Computed values

At the DFT-r2SCAN level, NiAl (CsCl structure) Σ3 (111)[11̄0] STGB containing interstitial B (solute coverage of 7.04 nm⁻²) (remark: the solute changed the boundary's structure) shows a min. B-Ni interatomic distance, d_min of 2.03 Å, a min. B-Al interatomic distance, d_min of 2.17 Å, a net atomic charge of the B solute from Bader analysis of -1.39 e and a dilation normal to the GB plane relative to the clean GB of 0.28 Å.